Calculated properties

We ran r2SCAN on LaTiNbO6 in P2_12_12_1 and found that its density is 5.49 g/cm³, its energy above competing phases is 2 meV/atom and its cohesive energy is 6.96 eV/atom.